r2SCAN run on MnIrAl₂ (P4/mmm), (102) face finished: F adsorption energy (r2SCAN) = -1.761 eV
r2SCAN run on TaFe₂B₂ (I4/mmm), (112) face finished: F adsorption energy (r2SCAN) = -1.606 eV
r2SCAN run on SrCu₄Sn₂ (I4/mcm), (310) face, slab: large finished: F adsorption energy (r2SCAN) = -2.757 eV
r2SCAN run on Heusler Ni2NbGa (Fm-3m), (110) surface finished: F adsorption energy (r2SCAN) = -1.975 eV
r2SCAN run on Zr₂ReIn (P4/mmm), (001) face finished: F adsorption energy (r2SCAN) = -2.482 eV
r2SCAN run on half-Heusler TiRhSn, (111) face, slab: large finished: F adsorption energy (r2SCAN) = -2.434 eV
r2SCAN run on CoNiAl₂ (P4/mmm), (110) face, slab: large finished: F adsorption energy (r2SCAN) = -0.999 eV
r2SCAN run on YZr5N4 (C2/m), (100) surface finished: F adsorption energy (r2SCAN) = -2.497 eV